willemite-II Si3N4 (I-43d) by PBEsol => energy relative to the P63/m structure 84.12 meV/atom
phenacite-type germanium nitride, initial structure: P63 by WC (remark: doubtful: it includes the strain energy of another functional's geometry) => energy relative to the P63/m structure -0.01 meV/atom